Computed values

We ran rMS-RPBEl on Sb substituting for Ge (Sb_Ge) (site 4 of 4) in Si5CGe4 (P1) (1 in 12) (remark: doubtful: it includes the strain energy of another functional's geometry) and found that its substitution energy is 1.1 eV.
When Ge substituting for As (site 2 of 2) in In4P2AsSb (Cm) (1 in 6) is calculated with r2SCAN meta-GGA, the substitution energy is 1.2 eV.
We ran HSE06 hybrid DFT on C substituting for N (C_N) (site 1 of 3) in Zr6N5 (C2/m) (1 in 15) and found that its substitution energy is 1.1 eV.
We ran r2SCAN meta-GGA on Cd substituting for Ga (Cd_Ga) in Cr3GaN (R-3m) (1 in 7) and found that its substitution energy is 1.4 eV.
We ran HSE06 hybrid DFT on Ti substituting for Fe (Ti_Fe) (site 2 of 2) in beta-iron disilicide (1 in 8) (remark: doubtful: the cell isn't fully relaxed) and found that its substitution energy is 1.5 eV.
We ran DFT-LDA on Bi substituting for Si (Bi_Si) (site 1 of 3) in breyite (monocalcium silicate) (1 in 6) (remark: doubtful: it includes the strain energy of another functional's geometry) and found that its substitution energy is 7.8 eV.
We ran GGA-PBEsol on Pd substituting for Si (9-fold site) in Nb5Si3 (Fmmm) (1 in 12) (remark: doubtful) and found that its substitution energy is 2.0 eV.
We ran BEEF-vdW on Ca substituting for Sr (Ca_Sr) in Sr2Cu3O5 (Cmmm) (1 in 8) (remark: doubtful: it includes the strain energy of another functional's geometry) and found that its substitution energy is 0.0 eV.